{"formula": "Nb3V2Cr", "sg": "Cmmm", "xc": "HSEsol", "remark": "doubtful: the cell and its end members may not have kept one structure", "energy of mixing from V5Cr and Nb5Cr in the Cmmm structure [meV/atom]": 30.10}